{"compound": "amorphous In-Ga-Zn oxide (In:Ga:Zn = 1:2:1)", "system": "Ga atom (bonded to 4 O; 2.77 Å from the defect) at interstitial H (charge +1; as a hydroxyl; nearest metals Zn at 2.4 Å, Ga at 2.4 Å, In at 2.4 Å, Ga at 2.8 Å and In at 2.8 Å)", "method": "LAK on r2SCAN geometries", "remark": "such values missed their lab check; a learned potential made the glass", "⁷¹Ga C_Q [MHz]": -11.8}
{"compound": "gas-phase dissociative electron attachment e⁻ + Zn(allyl)Me → ZnMe⁻ + allyl", "method": "ωB97M-V//ωB97X-D3(BJ)", "remark": "not checked against measurements", "E_th (thermochemical, 0 K) [eV]": 1.64}
{"compound": "substitutional Nb_Hf defect at the (010) 180° domain wall of Pca2_1 HfO₂", "system": "defect of charge +1 at (0, 0, 0) in paraelectric parent coordinates, one per 53 Å² of Pbca-like wall, tetragonal pattern inverted, polar layers unshifted, oxygen traversing the cation plane as the wall advances", "method": "LDA on r2SCAN+rVV10 geometries", "remark": "not checked against measurements; uncorrected for its images' field, which can attract the wall", "easier-direction activation barrier for a domain-wall step across the defect [eV]": 0.867, "harder-direction activation barrier for a domain-wall step across the defect [eV]": 0.883, "overall energy barrier for the domain wall to pass the defect, easier direction [eV]": 0.953, "overall energy barrier for the domain wall to pass the defect, harder direction [eV]": 0.954}
{"compound": "splitting of the silicon–hydrogen bond of SiH(SiH₃)₂–H (a cluster mimicking silicon) by the F⁻ anion in water", "system": "microsolvated by 3 extra waters, 1 mol/L etchant, associative route", "method": "DLPNO-CCSD(T)/CBS//B3LYP-D4 plus ωB97M-V/SMD solvation", "remark": "this method missed its lab check", "activation free energy at 25 °C (largest rise from the reactants or any earlier minimum) [kJ/mol]": 127.8, "base-10 logarithm of the per-bond Eyring rate in s⁻¹ at 25 °C and an etchant concentration of 1 mol L⁻¹": -9.6}
{"compound": "gas-phase reaction SiH3Br → SiHBr + H2", "method": "RPBE//PBE0-D3(BJ)", "remark": "not checked against measurements", "298 K enthalpy of reaction [kJ/mol]": 168.5}
{"compound": "ZnO, layered hexagonal, buckling suppressed by constraint, In dopant on 4.17% and compensating V_cation on 2.08% of cation sites", "system": "zero stress, one Zn₄₅In₂O₄₈ special quasirandom structure (SQS)", "method": "DFT-PBEsol", "remark": "not checked against measurements", "E − E_wz [meV per formula unit]": 97.1}
{"compound": "InGaZnO₄ in a low-density amorphous state at 5.53 g/cm³", "system": "O atom (bonded to 3 In; 2.91 Å from the defect) at an O vacancy holding one H (charge +1; as H on metal; the missing O was bonded to 3 In and 1 Ga; nearest metals Ga at 1.9 Å, In at 2.2 Å, In at 2.4 Å, In at 2.6 Å and Zn at 3.3 Å)", "method": "DFT (r2SCAN)", "remark": "such values missed their lab check; a learned potential made the glass; includes a lasting rearrangement of the glass", "¹⁷O C_Q [MHz]": 5.14, "η (EFG)": 0.73}
{"compound": "gas-phase dissociation SiF2(SMe)⁻ → SiF(SMe) + F⁻", "method": "ωB97M-V//ωB97X-D3(BJ)", "remark": "not checked against measurements", "energy change on dissociation at 0 K [eV]": 3.47}
{"compound": "N dangling bond (backed by three Ga) with added H near the interface of Al2SiO5 on GaN(0001)", "system": "at a depth of 1.3 Å in GaN, measured from interface 2 between its N face (000-1) and Al₂SiO₅", "method": "DFT (r2SCAN)", "remark": "one site in one model; a lower structure may be missing; not checked against measurements", "ΔE_rxn for passivation at E_F = (E_C + E_V)/2 of GaN (molecular H₂ reservoir, negative = exothermic) [eV]": -2.10}
{"compound": "BeO (wurtzite), Mg content 4.17% of cation sites", "system": "zero stress, one Be₄₆Mg₂O₄₈ special quasirandom structure (SQS), single-domain", "method": "DFT (r2SCAN)", "remark": "not checked against measurements", "piezoelectric constant e33 [C/m²]": 0.42, "piezoelectric constant e31 [C/m²]": -0.22, "piezoelectric constant e15 [C/m²]": -0.07, "substrate-clamped piezoelectric coefficient (e31,f) [C/m²]": -0.31}
{"compound": "deprotonation of [Cu(C₆H₄O₂)(H₂O)₂] to [Cu(C₆H₄O₂)(OH)(H₂O)]⁻ and H⁺ in aqueous solution", "system": "ligand, in any protonation state: catecholate", "method": "PBE0-D3(BJ)/SMD//B3LYP-D4 with no outer waters and a literature proton hydration energy", "remark": "the same calculation in ωB97M-V/SMD missed its lab check; the method's mean absolute error on like measurements is 4.1 log units; a ligand is largely a radical, so the oxidation state is only formal", "acid ionization constant (pK_a) at 25 °C": 5.9}
{"compound": "splitting of ZrBr(g) into atomic zirconium and atomic bromine", "method": "PBE0-D3(BJ)//ωB97X-D3(BJ)", "remark": "not checked against measurements; includes a large, rough spin-orbit shift; a ground state's spin is unsure; an atom's spin-orbit lowering may be too small", "energy required to break the bond at T = 0 K [eV]": 4.38}
{"compound": "interstitial H near the interface of SiO₂ on the polar faces of 4H-SiC", "system": "1.1 Å into the amorphous SiO2 from interface 2, the C face, (000-1), of 4H-SiC against SiO2, bonded to 1 O at charge +1, bonded to 1 O at charge -1, Fermi level at the VBM of 4H-SiC, against H2 molecules", "method": "HISS", "remark": "one site in one model; probably a metastable form; the H stays a proton, with its electrons on the stack's own atoms; its depth differs with its charge; not checked against measurements", "formation energy (q = -1) [eV]": 0.93}
{"compound": "amorphous Al₂O₃ layer on a bixbyite-structured In₂O₃(001) substrate", "system": "O atom (bonded to 3 Al at 1.78 to 2.06 Å; 2.2 Å from the defect's centre; 5.4 Å into the amorphous Al2O3 from the interface) at interstitial H (charge +1; 4.2 Å into the amorphous Al2O3 from the interface) in a stack", "method": "HSE06 ΔSCF", "remark": "atoms' shifts narrowly missed their lab check; one small model of the interface; includes a wider rearrangement of the stack", "XPS binding-energy shift of O 1s from the same atom's defect-free value [eV]": 0.78}
{"compound": "(100) silicon with a 2×1 dimer reconstruction and every dimer atom singly H-terminated", "system": "etch step (*Si)2(*SiH)SiF + HF(g) → (*Si)(*SiH)SiF2 + *SiH (HF breaking the Si-Si back bond; biaxially strained by -2%), lateral cell size: 1.14 nm²", "method": "r2SCAN+rVV10", "change in zero-point energy from the adsorbed reactant to the transition state [eV]": -0.15, "ZPE correction to the transition-state energy relative to the separated reactants [eV]": -0.08, "zero-point energy correction to the adsorption energy prior to reaction [eV]": 0.07, "zero-point energy difference, product minus isolated reactants [eV]": 0.02}
{"compound": "Ru(0001) surface, no adsorbates or surface termination groups", "system": "reaction Co(C5H5)(CO)* → Co(C5H5)* + CO* (further dissociation; following CoCp(CO)2 → Co(C5H5)(CO)* + CO*; the grafted Co is bonded to three Ru of the surface), 1.01 nm² simulation cell", "method": "r2SCAN+rVV10", "remark": "a structure isn't fully relaxed", "transition-state interatomic distance of the Co–C bond broken in the reaction [Å]": 2.29, "lower bound on the magnitude of the imaginary frequency at the transition state [1/cm]": 79}
{"compound": "OH-covered a-SiO₂ with 4.1 OH nm⁻²", "system": "reaction OH* + aniline → NHPh* + H2O (surface group's replacement), 1.45 nm² simulation cell", "method": "r2SCAN+rVV10", "remark": "one patch of a glass that a learned potential made", "length of the newly formed Si-N bond in the product [Å]": 1.72, "length of the newly formed H-O bond in the product [Å]": 0.99}
{"compound": "NbLiO₃", "space_group": "R3c", "system": "LiNbO₃ structure, under uniaxial compressive stress along [2-1-10]", "method": "DFT (r2SCAN)", "true stress in compression at 0.8% strain [GPa]": 1.39, "true stress in compression at 2% strain [GPa]": 3.63, "true stress in compression at 4% strain [GPa]": 7.41, "true stress in compression at 6% strain [GPa]": 11.2, "true stress in compression at 8% strain [GPa]": 14.7, "true stress in compression at 10% strain [GPa]": 17.8}
{"compound": "polar Pca2_1 Hf₀.₅Zr₀.₅O₂(111) slab between the (0001) faces of two ruthenium electrodes shorted together", "system": "6 cation planes thick, ordered alloy, hcp Ru strained to fit the film, abrupt single-domain model, polarization counted from cubic fluorite, with Si in place of all the outermost cations at its top interface, polarized away from the top interface", "method": "HSE06 band edges on the r2SCAN+rVV10 line-up", "remark": "this method missed its lab check; the film became distorted at an interface", "electron barrier Φ_e at the interface with negative bound polarization charge [eV]": 2.12, "Φ_n (P pointing toward the interface) [eV]": 2.40, "Φ_p (P pointing away from the interface) [eV]": 3.54, "depth of the valence-band maximum below the electrode Fermi level (P toward the interface) [eV]": 3.25}
{"compound": "V_O filled by one H in amorphous Ga-Zn-O, Ga:Zn = 5:1", "system": "mean over 17 sites with 3 Ga around the site, Fermi level at the conduction band minimum, against ½O2 and ½H2", "method": "hybrid DFT (HSE06)", "remark": "a learned potential made the glass; not checked against measurements", "defect formation energy, q = +1 [eV]": 4.16, "defect formation energy, q = -1 [eV]": 4.32}
{"compound": "Langmuir-Hinshelwood step hfac* + NH₃* → Hhfac* + NH₂* on Rh(211)", "system": "Hhfac: hexafluoroacetylacetone (enol), hfac: hexafluoroacetylacetonate", "method": "r2SCAN+rVV10//rev-vdW-DF2", "remark": "not checked against measurements; the slab's lower magnetic state isn't used", "energy of reaction with all species adsorbed separately [eV]": -0.17}
{"compound": "pristine α-Al₂O₃(0001)", "system": "ordered monolayer of the alcohol C4H10O (R-OH → RO* + H*, R = butyl, H* on a surface anion), 3.41 molecules per square nanometre, with 2 in the computational cell", "method": "rev-vdW-DF2", "remark": "not checked against measurements; protons moved, so the layer isn't quite the equation's product; a surface atom has sunk, which raises the work function, and another form may be as low", "grafting energy per molecule from the vapour onto the ungrafted surface (favourable when negative) [eV]": -2.09, "area-normalised energy of reaction between the uncoated substrate and the vapour (negative when exothermic) [eV/nm²]": -7.1}
{"compound": "gas-phase insertion WH2Cp2 + SiCl2 → WH(SiHCl2)Cp2", "method": "ωB97M-V//ωB97X-D3(BJ)", "remark": "this method missed its lab check on transition metals' reaction enthalpies", "H(products) − H(reactants) at 298 K [kJ/mol]": -205.6, "free enthalpy of reaction Δ_rG at 100 °C and 1 bar [kJ/mol]": -140.3, "free enthalpy of reaction Δ_rG at 200 °C and 1 bar [kJ/mol]": -122.1, "free enthalpy of reaction Δ_rG at 300 °C and 1 bar [kJ/mol]": -103.9, "free enthalpy of reaction Δ_rG at 400 °C and 1 bar [kJ/mol]": -85.8}
{"compound": "clean (100)-oriented TiN surface", "system": "tetrakis(dimethylamido)hafnium adsorbed on a full inhibitor layer of aniline (bound by aniline → C6H6N* + ½ H2; 4.5 per nm²), 1.78 nm² periodic slab model", "method": "rev-vdW-DF2//r2SCAN+rVV10", "remark": "not checked against measurements; its electronic state is in doubt", "ΔE_ads for the molecularly adsorbed state (negative = stable) [eV]": -0.58}
{"compound": "non-crystalline In–Ga–Zn oxide with [In]:[Ga]:[Zn] = 3:1:2", "system": "O atom (bonded to 3 In; to 4 In without the defect; 3.44 Å from the defect) at interstitial H (charge -1; as a hydroxyl; nearest metals Zn at 2.5 Å, Ga at 2.6 Å, Zn at 2.6 Å, Zn at 2.6 Å and In at 2.7 Å)", "method": "DFT (r2SCAN)", "remark": "not checked against measurements; a learned potential made the glass; it may ionize in a larger cell; metals trap two of the electrons, and in HSE06 such forms are almost never as stable as charge +1; includes a lasting rearrangement of the glass; without the cell's charged background, about 0.2 eV higher per unit of positive charge; with the core hole its sign may differ", "O 1s XPS binding energy shift (initial-state approximation) referenced to the mean of all O sites in the defect-free film [eV]": -0.23, "change in the atom's initial-state O 1s binding energy on introducing the defect [eV]": -0.43}
{"compound": "NiMg₂La", "space_group": "Cmcm", "system": "after r2SCAN structural relaxation, unit cell with a < c < b", "method": "LAK", "Fermi velocity averaged over the Fermi surface [×10⁵ m/s]": 4.15}
{"compound": "the aqueous cleavage of the Si-O bond of Si(OH)2-O in the ring Si(OH)2O(Si(OH)2O)2 (a cluster model of strained SiO2) by F⁻", "system": "3 further explicit waters, etchant at 1 mol/L, associative path", "method": "PBE0-D3(BJ)/SMD//B3LYP-D4", "remark": "this method missed its lab check; the change with temperature is unreliable", "base-10 logarithm of the per-bond Eyring rate in s⁻¹ at 80 °C and an etchant concentration of 1 mol L⁻¹": 3.9}
{"compound": "gas-phase dissociation SiMe3(NHMe) → SiMe3 + NHMe", "method": "ωB97M-V//ωB97X-D3(BJ)", "remark": "not checked against measurements", "energy required to break the bond at T = 0 K [eV]": 4.41}
{"compound": "gas-phase reaction La(iPr-amd)3 → La(iPr-amd)2 + iPr-amd", "system": "iPr-amd: N,N'-diisopropylacetamidinato", "method": "r2SCAN-D4//PBE0-D3(BJ)", "remark": "not checked against measurements; the functionals disagree widely", "bond dissociation enthalpy (BDE) at 298 K [kJ/mol]": 441.8}
{"compound": "non-crystalline In–Ga–Zn oxide with [In]:[Ga]:[Zn] = 2:2:1", "system": "O atom (bonded to 2 In, 1 Ga and 1 Zn at 1.85 to 2.28 Å), quenched structure 3, no defects", "method": "DFT (r2SCAN)", "remark": "such values missed their lab check; a learned potential made the glass", "¹⁷O C_Q [MHz]": 2.85, "η (EFG)": 0.82}
{"compound": "CH₃NC(CH₃)NCH(ads) on CoAl(110) with Al/Co termination", "method": "optB88-vdW//rev-vdW-DF2", "remark": "the same calculation in rev-vdW-DF2 missed its lab check", "formation energy taking CH₄(g), NH₃(g) and H₂(g) as reference states [eV]": 3.41}
{"compound": "wurtzite GaN", "system": "O at an interstitial site, Cs geometry, charge q = 0", "method": "HSE06 at r2SCAN's lattice", "d(O–N) at the defect [Å]": 1.435}